Simulation summary

[rev-vdW-DF2] CHCHC adsorbate on the Si/Ti-terminated Ti5Si3(0001) facet (remark: the program warned about an electronic state): shortest bond from adsorbate C to surface Ti = 1.94 Å, shortest bond from adsorbate C to surface Si = 1.89 Å, C-C bond length within the adsorbate = 1.41 Å, C-H bond length within the adsorbate = 1.10 Å